Computed values

At the PET-OMat-S (machine-learned potential) level, CoIrNi2Si8 in C2/m shows a volume of 13.7 Å³ per atom. According to DFT-r2SCAN, BiSbTe4 in C2/m has a density of states within about 0.2 eV of the Fermi level of 0.523 states/eV per atom.